formula  space group  system  experiment  method  theoretical bandgap [eV]
ordered Ge0.25Si0.75  P-4m2  -  -  PW91  0.4
Hg  P6/mmm  -1.6% uniaxial strain along [0001]  unstrained Hg (solid): band gap = 0 eV (a metal, no gap)  r²SCAN+D3(BJ)  0.0
In2GaP3  I-4m2  -1% biaxial strain in the (001) plane  -  HSE06@PBE  1.6
Ca2NF (calcium nitride fluoride)  P-3m1  -  -  HSE06@PBE  2.5
ordered Mg0.25Cd0.75SnO2  P3m1  -  -  DFT-PBE  0.4
Pb4 Sn3 Te7  C2/m  +3% [100] uniaxial strain  -  MS2  0.2
rutile iron(II) fluoride  -  (001) plane strained biaxially by -1%  -  WC  0.5
LiH  Fm-3m  +2% biaxial strain in the (001) plane, other dimensions held  -  rev-vdW-DF2  3.0